- sodium bismuth cadmium oxide (Na3BiCdO5) [No. 2]: r2SCAN formation energy -1.5 eV per atom
- EuSeO3 [No. 2]: r2SCAN net magnetic moment 1.4 μB per atom
- intermetallic CaFeSn [No. 129]: r2SCAN density 5.02 g/cm³, energy above competing phases 202 meV/atom, cohesive energy 3.63 eV/atom, states at Fermi level 0.02 per eV per atom
- intermetallic Mn2Pt3 [No. 139]: PBE formation energy -0.4 eV per atom
- cesium nickel fluoride (Cs2NiF5) [No. 123]: r2SCAN net magnetic moment 0.0 μB per atom
- alpha-Al2O3: r2SCAN+rVV10 density 4.00 g/cm³, cohesive energy 6.58 eV/atom [observed: density 3.97 g/cm³ (α (corundum), 298 K), cohesive energy 6.342 eV per atom (hexagonal, 0 K)]
- SbAsBr5F3 [Cm]: r2SCAN+D4 formation energy -1.1 eV per atom
- Cs2TeS3 [No. 9]: HSE06 with spin-orbit coupling excess of the least direct gap over the band gap by HSE06 with spin-orbit coupling 0.03 eV, narrowing of HSE06's band gap by spin-orbit coupling 0.04 eV
- CsVOF3 [P4212]: r2SCAN+rVV10 largest atomic moment 0.73 μB, magnetisation 0.00 T, lead of parallel spins over the best other order -9.3 meV per magnetic atom
- chromium nitride (CrN) [No. 186]: PBE density 6.69 g/cm³, energy above competing phases -138 meV/atom, cohesive energy 5.21 eV/atom, states at Fermi level 0.50 per eV per atom [observed: CrN (NaCl type, Fm-3m): cohesive energy 5.14 eV per atom; CrN (fcc, Fm-3m): density 6.14 g/cm³]
- Bi3SbTe3 [No. 160]: r2SCAN+rVV10 formation energy -0.2 eV per atom
- LuMgTl [P-62m]: r2SCAN bulk modulus 63 GPa